First-principles data

LAK on r2SCAN geometries predicts that an O atom (bonded to 1 In and 3 Zn; 3.15 Å from the defect) at interstitial H (charge -1; as a hydroxyl; nearest metals In at 2.5 Å, Ga at 2.5 Å, Ga at 2.6 Å, Zn at 2.6 Å and In at 3.1 Å) in low-density amorphous InGaZnO₄ (5.53 g/cm³) (remark: such values missed their lab check; a learned potential made the glass; metals trap two of the electrons, and in HSE06 such forms are almost never as stable as charge +1; includes a lasting rearrangement of the glass) has a C_Q (e²qQ/h) of ¹⁷O of 2.18 MHz.